Simulation summary

the transition state of the gas-phase ligand exchange Ni(CH2CHCH2)Cp + GeH4 → NiHCp + GeH3CH2CHCH2, triplet path | ωB97X-D3(BJ) | distance between the Ge and C atoms of the bond being made: 2.21 Å | Mayer bond order of the developing germanium–carbon bond: 0.62